Simulation summary

Formula & Symmetry & Case & Functional & Remark & Result \\
\hline
IrAl$_{3}$ & P6$_{3}$/mmc & freestanding 1.07-nm-thick (11$\bar{2}$0)-oriented thin film, 5 atomic layers, 300 K, current along [1-100] & PBEsol + non-self-consistent spin-orbit coupling on rescaled r2SCAN geometries & not checked against measurements & ballistic conductance per unit width for a Fermi level shift of -0.2 eV 4.66 G₀/nm; ballistic conductance per unit width for a Fermi level shift of -0.1 eV 4.61 G₀/nm; ballistic conductance per unit width for a Fermi level shift of +0.1 eV 4.64 G₀/nm; ballistic conductance per unit width for a Fermi level shift of +0.2 eV 4.76 G₀/nm \\
HfAl$_{3}$ & I4/mmm & freestanding 1.88-nm-thick (101)-oriented thin film, D022 structure, 21 atomic layers, both faces Al-terminated and cut 0.90 Å above the next Al layer, 300 K, current along [010] & DFT-r2SCAN & not checked against measurements; partly reconstructed from the ideal cut & ballistic conductance normalised to width 9.76 G₀/nm; specific ballistic conductance G$_{b}$/A 0.402 ×10¹⁵ S/m²; area-normalized ballistic conductance relative to bulk 0.771; conductivity ratio σ/σ$_{bulk}$ assuming equal, constant relaxation times 0.647 \\